First-principles data

| Crystal | System | Method | Remark | Result |
|---|---|---|---|---|
| clean Co(0001) surface | reaction Hf(NMe2)4 → C8H23HfN4* + H* (by C-H scission; Hf(NMe2)4 = tetrakis(dimethylamido)hafnium) at a full inhibitor layer of butanal (bound by butanal → C4H7O* + ½ H2; 6.1 per nm²), cell footprint 1.47 nm², gas pressure set to 10 Pa | transition-state theory on r2SCAN+rVV10 | not checked against measurements; a structure isn't fully relaxed; from a constrained structure, not a true saddle; the inhibitors move aside, over an unknown barrier; with estimated vibrations | Arrhenius parameter E_a for the rate constant from the adsorbed state at 250 °C 5.42 eV; log₁₀ of the Arrhenius prefactor for the surface reaction starting from the adsorbed state, in s⁻¹, at 250 °C 9.9; log10 of the rate constant from the adsorbed state in s⁻¹ at 250 °C -42.3; log10 of the reactive sticking coefficient at 250 °C -57.0 |
| OH/H-terminated Si0.5Ge0.5(100) (Si-OH and Ge-H on every dimer, alternating from side to side along the row) | reaction O-H* + HfCl4 → O-HfCl3* + HCl, cell footprint 1.22 nm², gas pressure set to 10 Pa | transition-state theory on rev-vdW-DF2//r2SCAN+rVV10 | this method missed its lab check on sticking probabilities; one random arrangement of the alloy | Arrhenius parameter E_a for the rate constant from the adsorbed state at 250 °C 0.53 eV; log10 of the rate constant from the adsorbed state in s⁻¹ at 250 °C 7.7; base-10 logarithm of the reverse rate coefficient in s⁻¹ at 250 °C 9.2; log10 of the reactive sticking coefficient at 250 °C -0.5 |
| clean W(110) surface | reaction [C8H17S]* + Hf(NMe2)4 → NMe2* + [C8H17S]Hf(NMe2)3 (Hf(NMe2)4 = tetrakis(dimethylamido)hafnium) at a full inhibitor layer of 1-octanethiol (bound by OctSH → C8H17S* + ½ H2; 6.1 per nm²), cell footprint 1.48 nm², gas pressure set to 10 Pa | transition-state theory on rev-vdW-DF2//r2SCAN+rVV10 | not checked against measurements; an inhibitor lifts off the surface, over an unknown barrier; from a constrained structure, not a true saddle; with estimated vibrations | Arrhenius parameter E_a for the rate constant from the adsorbed state at 250 °C 10.70 eV; log10 of the rate constant from the adsorbed state in s⁻¹ at 250 °C -94.6; log10 of the reactive sticking coefficient at 250 °C -110.6 |
| clean Cu(111) surface | reaction Ru(tmm)(CO)3 → Ru(CO)3* + tmm* (Ru(tmm)(CO)3 = tricarbonyl(trimethylenemethane)ruthenium) at a full inhibitor layer of 2,2,6,6-tetramethyl-3,5-heptanedione (enol) (bound by Hthd → C11H19O2* + ½ H2; 1.3 per nm²), cell footprint 1.48 nm², gas pressure set to 10 Pa | transition-state theory on rev-vdW-DF2//r2SCAN+rVV10 | not checked against measurements; a higher saddle may lie on the way; from a constrained structure, not a true saddle; the inhibitors move aside, over an unknown barrier; the top may be a constrained point on the way into the layer; with estimated vibrations | Arrhenius parameter E_a for the rate constant from the adsorbed state at 250 °C 0.53 eV; log10 of the rate constant from the adsorbed state in s⁻¹ at 250 °C 7.9; base-10 logarithm of the reverse rate coefficient in s⁻¹ at 250 °C 2.1; log10 of the forward rate per site in s⁻¹ at 250 °C, ignoring the reverse reaction -4.9 |